clean α-Al₂O₃(0001) surface, O atom (in CHO2; bonded to C, and to Al of the surface) of reacted HCOOH (split into CHO2 (on Al) and H (on O)), coverage 0.73 per nm² / r²SCAN ΔSCF on r²SCAN+rVV10 geometries (remark: not checked against measurements; other products may be lower) / ΔBE(O 1s) vs. O bonded to C in HCOOH(g) -1.59 eV / initial-state contribution to the O 1s core-level shift relative to O bonded to C in gas-phase HCOOH -0.29 eV / final-state component ΔE_final of the O 1s shift from O bonded to C in HCOOH gas -1.30 eV
orthorhombic HfO2(100) on amorphous Al2O3, O atom (bonded to 2 Al at 1.73 to 1.83 Å and 1 Hf at 2.15 Å; 0.6 Å into the amorphous Al2O3 from the interface) in a stack / HSE06 ΔSCF (remark: atoms' shifts narrowly missed their lab check; one small model of the interface; the band offset between the layers probably has the wrong sign) / O 1s core-level shift relative to the mean binding energy inside orthorhombic HfO₂ 0.07 eV
MIM structure with a monoclinic ZrO₂(010) dielectric, TiN(001) electrodes and 5.5 × 10¹⁴ cm⁻² of excess O, O atom (bonded to 3 Zr at 2.08 to 2.24 Å and 1 La at 2.34 Å; bonded to the added La; 4.6 Å into the monoclinic ZrO2(010) from the electrode's outer plane) at La on Zr's site (2.8 Å into the monoclinic ZrO2(010) from the electrode's outer plane) in a stack / LAK ΔSCF on r²SCAN geometries (remark: atoms' shifts narrowly missed their lab check; one small model of the interface; includes a wider rearrangement of the stack) / O 1s chemical shift relative to the same atom in the absence of the defect -0.33 eV
a-Hf₀.₅Zr₀.₅O₂/a-SiO₂ stack, O atom (bonded to 2 Zr at 1.97 to 2.13 Å and 1 Hf at 2.11 Å; 5.7 Å into the amorphous Hf0.5Zr0.5O2 from the interface) in a stack / HSE06 ΔSCF (remark: atoms' shifts narrowly missed their lab check; one small model of the interface) / O 1s binding energy shift relative to the average inside the amorphous Hf₀.₅Zr₀.₅O₂ 0.36 eV
low-density non-crystalline InGaZnO₄ (mass density 4.75 g/cm³), O atom (neighbours Ga at 1.83 Å (which has 4 O), Ga at 1.87 Å (4 O), Zn at 2.02 Å (4 O); 2.53 Å from the defect) at an O vacancy holding one H (charge -1; as H on metal; the missing O was bonded to 2 In and 1 Zn; nearest metals In at 2.1 Å, In at 2.1 Å, Zn at 2.2 Å, Zn at 2.7 Å and Zn at 3.6 Å) / HSE06 ΔSCF on r²SCAN geometries (remark: not checked against measurements; a learned potential made the glass; metals trap two of the electrons, and in HSE06 such forms are almost never as stable as charge +1; without the cell's charged background, about 0.2 eV higher per unit of positive charge) / core-electron binding energy shift ΔCEBE of O 1s from the O mean in the defect-free film -0.12 eV
Al2O3 on Ga-terminated GaAs(001), O atom (bonded to 3 Al at 1.75 to 1.87 Å; 1.9 Å into the amorphous Al2O3 from the interface) in a stack / r²SCAN ΔSCF on HSE06 geometries (remark: atoms' shifts narrowly missed their lab check; one small model of the interface) / O 1s binding energy shift relative to the average inside the amorphous Al₂O₃ 0.42 eV
amorphous HfO2 between TiN(001) electrodes with 5.2 more O per nm², O atom (bonded to 4 Hf at 2.19 to 2.32 Å; 3.4 Å from the defect's centre; 4.9 Å into the amorphous HfO2 from the electrode's outer plane) at N on O's site (2.1 Å into the amorphous HfO2 from the electrode's outer plane) in a stack / PBEsol ΔSCF on r²SCAN geometries (remark: atoms' shifts narrowly missed their lab check; one small model of the interface; the stack has a lower, rebuilt form) / O 1s chemical shift relative to the same atom in the absence of the defect -0.13 eV / O 1s core-level shift in the initial-state approximation, with respect to the same atom in the absence of the defect -0.12 eV / screening part of the defect-induced O 1s core-level shift (same atom, with vs. without the defect) -0.01 eV
dehydrated a-SiO₂ surface carrying free OH groups (1.4 per nm²) alongside strained, exposed Si atoms, O atom (in C6H15O3Si; bonded to C and Si; one of 2 alike) of reacted Si(OEt)4 (split into C6H15O3Si (on O) and C2H5O (on Si)), coverage 0.69 per nm² / r²SCAN ΔSCF on r²SCAN+rVV10 geometries (remark: not checked against measurements; one small patch, and a learned potential made the glass; the surface is metastable, as it has a lower form; other products may be lower) / O 1s core-electron binding energy shift (ΔCEBE) relative to O bonded to C and Si in the free TEOS molecule 0.10 eV / initial-state part of the O 1s shift (relative to O bonded to C and Si in gaseous Si(OEt)4) 0.74 eV / final-state (screening) part of the O 1s shift (relative to O bonded to C and Si in gaseous Si(OEt)4) -0.64 eV
Si(001)–SiO₂ interface model 4, O atom (bonded to 2 Si at 1.60 Å with an angle of 148°; 3.4 Å from the defect's centre; 6.6 Å into the amorphous SiO2 from the interface) at a Si dangling bond (backed by three O) (charge 0; spin moment 1 μB; 3.3 Å into the amorphous SiO2 from the interface) in a stack / r²SCAN ΔSCF on HSE06 geometries (remark: atoms' shifts narrowly missed their lab check; one small model of the interface; the mean of any spin-split line) / O 1s chemical shift relative to the same atom in the absence of the defect 0.00 eV
metal-insulator-metal structure with W(110) electrodes and an amorphous Al₂O₃ dielectric, O atom (bonded to 3 Al at 1.78 to 1.88 Å; 5.2 Å into the amorphous Al2O3 from the electrode's outer plane) in a stack / PBEsol ΔSCF on r²SCAN geometries (remark: atoms' shifts narrowly missed their lab check; one small model of the interface; the stack has a lower, rebuilt form; the shift's zero is unsure by a few tenths of an eV) / O 1s core-level shift with respect to the mean binding energy in a-Al₂O₃ 3–5.5 Å from the metal 0.55 eV / O 1s core-level shift in the initial-state approximation with respect to the mean line in the amorphous Al₂O₃ between 3 and 5.5 Å from the metal 0.32 eV / final-state term of ΔEB(O 1s) relative to the mean line 3–5.5 Å from the metal in a-Al₂O₃ 0.23 eV
amorphous Al2O3 on amorphous SiO2, O atom (bonded to 1 Si at 1.77 Å and 2 Al at 1.89 to 1.92 Å; 1.7 Å from the defect's centre; 0.4 Å into the amorphous SiO2 from the interface) at an O vacancy (charge +2; 1.2 Å into the amorphous Al2O3 from the interface) in a stack / HSE06 ΔSCF (remark: atoms' shifts narrowly missed their lab check; one small model of the interface; includes a wider rearrangement of the stack) / O 1s chemical shift relative to the same atom in the absence of the defect 3.78 eV
non-crystalline In–Ga–Zn oxide with [In]:[Ga]:[Zn] = 2:1:1, O atom (neighbours Zn at 1.92 Å (which has 4 O), In at 2.06 Å (6 O), In at 2.13 Å (6 O), In at 2.23 Å (5 O); 3.37 Å from the defect) at an O vacancy holding one H (charge -1; as H on metal; the missing O was bonded to 1 In and 2 Ga; nearest metals Ga at 1.9 Å, In at 2.0 Å, Ga at 2.7 Å, Zn at 3.1 Å and Zn at 3.3 Å) / LAK ΔSCF on r²SCAN geometries (remark: not checked against measurements; a learned potential made the glass; it may ionize in a larger cell; metals trap two of the electrons, and in HSE06 such forms are almost never as stable as charge +1; without the cell's charged background, about 0.2 eV higher per unit of positive charge) / core-electron binding energy shift ΔCEBE of O 1s from the O mean in the defect-free film 0.07 eV
a-Al₂O₃/a-InGa₃Zn₂O₈ stack, O atom (bonded to 1 H at 0.99 Å, 1 Al at 1.83 Å and 1 Ga at 1.96 Å; bonded to the added H; at the interface) at an O vacancy with added 2 H (charge +4; 0.7 Å into the amorphous InGa3Zn2O8 from the interface) in a stack / PBEsol ΔSCF on HSE06 geometries (remark: atoms' shifts narrowly missed their lab check; one small model of the interface; includes a wider rearrangement of the stack; the passivant doesn't stay bonded at the defect) / O 1s chemical shift relative to the same atom in the absence of the defect 2.98 eV / O 1s core-level shift in the initial-state approximation, with respect to the same atom in the absence of the defect 2.40 eV / screening part of the defect-induced O 1s core-level shift (same atom, with vs. without the defect) 0.58 eV
monoclinic HfO₂(010) film with W(110) top and bottom electrodes and 5.6 × 10¹⁴ cm⁻² of extra oxygen, O atom (bonded to 4 Hf at 2.06 to 2.57 Å; 4.3 Å into the monoclinic HfO2(010) from the electrode's outer plane) in a stack / LAK ΔSCF on r²SCAN geometries (remark: atoms' shifts narrowly missed their lab check; one small model of the interface; the shift's zero is unsure by a few tenths of an eV) / O 1s CLS vs. mean BE in m-HfO₂(010) at 3–5.5 Å from the metal 0.00 eV
(2×1)-reconstructed Si₀.₅Ge₀.₅(100) with each dimer atom capped by a single H, O atom (in C3H7O2; bonded to C, and to Si of the surface) of reacted EtCOOH (turned into C3H7O2 (with H from the slab, on Si)), coverage 0.82 per nm² / HSE06 ΔSCF on r²SCAN+rVV10 geometries (remark: not checked against measurements; one random arrangement of the alloy; other products may be lower) / core-level O 1s binding-energy shift (relative to O bonded to C in gaseous EtCOOH) -1.71 eV
a-HfO₂/a-SiO₂ stack, O atom (bonded to 1 Si at 1.62 Å and 2 Hf at 2.20 to 2.22 Å; 2.5 Å from the defect's centre; 0.2 Å into the amorphous HfO2 from the interface) at an O vacancy with added F (charge -1; 1.6 Å into the amorphous HfO2 from the interface) in a stack / PBEsol ΔSCF on HSE06 geometries (remark: atoms' shifts narrowly missed their lab check; one small model of the interface; includes a wider rearrangement of the stack; atoms move off their sites) / O 1s chemical shift relative to the same atom in the absence of the defect -1.89 eV / O 1s core-level shift in the initial-state approximation, with respect to the same atom in the absence of the defect -1.28 eV / screening part of the defect-induced O 1s core-level shift (same atom, with vs. without the defect) -0.61 eV
HfSiO₄/Si(001) interface, O atom (bonded to 3 Hf at 2.02 to 2.33 Å; 2.8 Å into the amorphous HfSiO4 from the interface) in a stack / PBEsol ΔSCF on HSE06 geometries (remark: atoms' shifts narrowly missed their lab check; one small model of the interface) / O 1s binding energy shift relative to the average inside the amorphous HfSiO₄ -1.00 eV / O 1s XPS shift (initial-state part, referenced to the average peak position inside the amorphous HfSiO₄ film) -0.19 eV / O 1s final-state shift vs. the mean BE inside the a-HfSiO₄ layer -0.81 eV
non-crystalline In–Ga–Zn oxide with [In]:[Ga]:[Zn] = 3:1:1, O atom (neighbours In at 2.07 Å (which has 4 O), In at 2.14 Å (6 O), In at 2.17 Å (6 O); 1.89 Å from the defect) at an O vacancy holding one H (charge +1; as H on metal; the missing O was bonded to 3 In; nearest metals In at 2.1 Å, In at 2.1 Å, In at 2.1 Å, Ga at 3.5 Å and In at 3.8 Å) / r²SCAN ΔSCF (remark: not checked against measurements; a learned potential made the glass; without the cell's charged background, about 0.2 eV higher per unit of positive charge) / core-electron binding energy shift ΔCEBE of O 1s from the O mean in the defect-free film -0.16 eV
amorphous HfO2 on amorphous InGaZnO4, O atom (bonded to 3 Hf at 2.05 to 2.19 Å; 5.4 Å from the defect's centre; 4.1 Å into the amorphous HfO2 from the interface) at an O vacancy with added 2 F (charge 0; 0.8 Å into the amorphous HfO2 from the interface) in a stack / r²SCAN ΔSCF on HSE06 geometries (remark: atoms' shifts narrowly missed their lab check; one small model of the interface; includes a wider rearrangement of the stack; atoms move off their sites; the band offset between the layers probably has the wrong sign) / ΔEB(O 1s) referenced to the average line position inside the a-InGaZnO₄ layer without the defect -1.22 eV
SiO₂/Si₃N₄, O atom (bonded to 2 Si at 1.62 Å with an angle of 124°; 5.5 Å into the amorphous SiO2 from the interface) in a stack / PBEsol ΔSCF on HSE06 geometries (remark: atoms' shifts narrowly missed their lab check; one small model of the interface) / O 1s binding energy shift relative to the average inside the amorphous SiO₂ 0.04 eV / O 1s XPS shift (initial-state part, referenced to the average peak position inside the amorphous SiO₂ film) 0.01 eV / O 1s final-state shift vs. the mean BE inside the a-SiO₂ layer 0.03 eV
clean β-Si₃N₄(0001) surface, O atom (bonded to C, and to Si of the surface; accepting an H bond from O) of intact adsorbed acetylacetone (enol), coverage 0.67 per nm² / r²SCAN ΔSCF on r²SCAN+rVV10 geometries (remark: not checked against measurements; the surface is metastable, as it has a lower form; at best metastable, as a reacted form is lower) / shift in oxygen 1s binding energy from that of oxygen bonded to carbon in acetylacetone vapor 0.83 eV / initial-state part of the O 1s shift (relative to O bonded to C in gaseous Hacac) 2.11 eV / final-state (screening) part of the O 1s shift (relative to O bonded to C in gaseous Hacac) -1.28 eV
bixbyite Y₂O₃, Ge-on-Y substitution, charge +1, on the Y site with 6 O at 2.25 to 2.33 Å, atom: O with 3 Y at 2.16 to 2.18 Å and 1 Ge at 2.79 Å, 2.8 Å from the defect / PBEsol ΔSCF on r²SCAN geometries (remark: such values missed their lab check) / O 1s BE shift vs. pristine crystal -0.23 eV
monoclinic ZrO2 (P21/c), interstitial N, charge -1, on the O site with 3 Zr at 2.05 to 2.16 Å, atom: O with 1 N at 1.49 Å and 3 Zr at 2.21 to 2.28 Å, 1.5 Å from the defect / PBEsol ΔSCF on r²SCAN geometries (remark: such values missed their lab check) / oxygen 1s core-electron binding energy minus its value at the same site in the defect-free lattice 1.49 eV / O 1s core-level binding energy shift relative to the average over O sites in the perfect crystal 1.27 eV
amorphous indium gallium oxide with an atomic In:Ga ratio of 2:1, O atom (neighbours Ga at 1.88 Å (which has 5 O), In at 2.05 Å (6 O), In at 2.18 Å (6 O); 2.75 Å from the defect) at interstitial H (charge -1; as H on metal; nearest metals Ga at 1.5 Å, Ga at 2.6 Å, Ga at 2.9 Å, In at 2.9 Å and In at 3.3 Å) / HSE06 ΔSCF on r²SCAN geometries (remark: not checked against measurements; a learned potential made the glass; usually not the lowest form at this charge; includes a lasting rearrangement of the glass; without the cell's charged background, about 0.2 eV higher per unit of positive charge) / core-electron binding energy shift ΔCEBE of O 1s from the O mean in the defect-free film -0.90 eV